Computed values

Task: estimate the HSE06, as a correction to r²SCAN+rVV10 result for the (001) surface of Sn4(CO3)I6·H2O (P21/m).
Answer: E_vac − E_VBM (HSE06) 5.39 eV and EA (HSE06) 2.70 eV

Q: What does HSE06, as a correction to r²SCAN+rVV10 give for a (001) slab of monoclinic CdCu₂SiTeSe₃ (Cm) (remark: from the mean of two faces 0.3 eV apart)?
A: The E_vac − E_VBM (HSE06) is 5.20 eV and the EA (HSE06) is 3.78 eV.

Task: estimate the HSE06, as a correction to r²SCAN+rVV10 result for a (100) slab of tetragonal BeCu₂SiS₄ (I4̄).
Answer: E_vac − E_VBM (HSE06) 7.02 eV and EA (HSE06) 4.03 eV

Q: What does HSE06, as a correction to r²SCAN+rVV10 give for a (100) slab of monoclinic CrBiCa₂O₆ (P2₁/c) (remark: about 1.2 eV less on a face of like energy)?
A: The E_vac − E_VBM (HSE06) is 5.95 eV and the hybrid-functional (HSE06) electron affinity at the most stable facet is 3.63 eV.

Q: What does HSE06, as a correction to r²SCAN+rVV10 give for a (111̄) slab of monoclinic Cs₃BP₂ (C2/c) (remark: about 0.7 eV less on a face of like energy)?
A: The E_vac − E_VBM (HSE06) is 3.08 eV and the EA (HSE06) is 0.55 eV.

Q: What does HSE06, as a correction to r²SCAN+rVV10 give for a (110) slab of chalcopyrite GaAgSe₂?
A: The E_vac − E_VBM (HSE06) is 6.01 eV and the EA (HSE06) is 4.58 eV.

Task: estimate the HSE06, as a correction to r²SCAN+rVV10 result for a (100) slab of orthorhombic InBiS (Pnma).
Answer: E_vac − E_VBM (HSE06) 5.98 eV and EA (HSE06) 4.96 eV

Task: estimate the HSE06, as a correction to r²SCAN+rVV10 result for a (010) slab of monoclinic Hf₄CaSr₃O₁₂ (Pm) (remark: from the mean of two faces 1.4 eV apart).
Answer: E_vac − E_VBM (HSE06) 6.08 eV and hybrid-functional (HSE06) electron affinity at the most stable facet 0.17 eV

Q: What does HSE06, as a correction to r²SCAN+rVV10 give for a (010) slab of lakargiite (ZrCaO₃) (remark: edges about 0.7 eV deeper on a face of like energy)?
A: The E_vac − E_VBM (HSE06) is 6.34 eV and the hybrid-functional (HSE06) electron affinity at the most stable facet is 0.68 eV.

Task: estimate the HSE06, as a correction to r²SCAN+rVV10 result for a (100) slab of monoclinic Ga₂Si₂O₇ (P2₁/c).
Answer: E_vac − E_VBM (HSE06) 9.95 eV and EA (HSE06) 4.10 eV

Task: estimate the HSE06, as a correction to r²SCAN+rVV10 result for a (110) slab of tetragonal InKTe₂ (I4/mcm).
Answer: E_vac − E_VBM (HSE06) 3.68 eV and EA (HSE06) 1.97 eV

Task: estimate the HSE06, as a correction to r²SCAN+rVV10 result for a (010) slab of orthorhombic CuLiSe₂ (Pnnm).
Answer: E_vac − E_VBM (HSE06) 5.54 eV and hybrid-functional (HSE06) electron affinity at the most stable facet 5.11 eV